DFT results

## tetragonal intermetallic AuZn$_{2}$Ga (P4/mmm), (110) slab, thickness t = 4.9 Å
DFT-LDA results
density of electronic states g(E) within roughly 0.2 eV on either side of the Fermi level: 0.331 states/eV per atom

## monoclinic intermetallic MgTa$_{3}$Fe$_{8}$ (Cm), neutral oxygen in an interstitial position, 36-site supercell, all Δμ = 0 relative to the elemental phases
GGA-PBEsol results
remark: doubtful: the cell isn't fully relaxed
E$_{f}$: -1.1 eV

## hexagonal CoAl$_{6}$Si$_{2}$ (cobalt aluminum silicide) (P-62m), germanium substitutional on silicon, x_Ge = 16.7%
HSE results
density of electronic states g(E) within roughly 0.4 eV on either side of the Fermi level: 0.196 states/eV per atom

## cubic intermetallic Mo$_{3}$Ni (Pm-3n)
OFR2 results
volume per atom: 14 Å³ per atom

## tetragonal intermetallic Fe$_{2}$Co$_{2}$Ni (I4mm), (110) slab, thickness t = 5.2 Å
r²SCAN results
density of electronic states g(E) within roughly 0.2 eV on either side of the Fermi level: 0.821 states/eV per atom
spin polarization ratio near the Fermi energy: -58.91 %
maximum local spin moment: 3.233 μB

## monoclinic TiTa$_{2}$C$_{2}$ (titanium tantalum carbide) (C2/c), boron substitutional on carbon, 1/12 substitution
r²SCAN results
a-axis lattice constant: 5.361 angstrom
lattice parameter b: 9.385 angstrom
cell length c: 5.377 angstrom
average nearest-neighbor distance at the 6-coordinate dopant site: 2.202 angstrom
change in average atomic volume: 0.737 %

## trigonal MoZnInF$_{6}$ (molybdenum zinc indium fluoride) (P312)
DFT-LDA results
maximum local spin moment: 2.380 μB

## Ni2CuAl4 (C2/m), Fe substituting for Ni (site 2 of 2), 12.5% Fe
GGA-PBEsol results
density of electronic states g(E) within roughly 0.4 eV on either side of the Fermi level: 0.353 states/eV per atom
spin polarization ratio near the Fermi energy: -2.51 %
total magnetic moment per cell: 0.912 μB
maximum local spin moment: 0.800 μB